First-principles data

bond-breaking step N2H4* → NH2NH* + H* on fluorine-precovered molybdenum (110), 10.7 F nm⁻², 1.12 nm² cell by rev-vdW-DF2 (remark: this method missed its lab check on clean surfaces' barriers; the layer has a lower arrangement that the search missed; the layer rearranges into a higher form than its reference, and a lower one may exist; any barrier to entering the layer is left out) -> energy of the activated complex relative to the reactant in the gas phase -1.07 eV
Al segregated at the Σ3 (111)[1-10] symmetric tilt grain boundary in fcc Rh, one solute atom per 0.75 nm² by PBEsol (remark: only its sign in r2SCAN was checked against measurements) -> Rice-Wang strengthening energy per solute atom (positive = strengthening, negative = embrittling), solute in its most stable site on either fracture surface -0.18 eV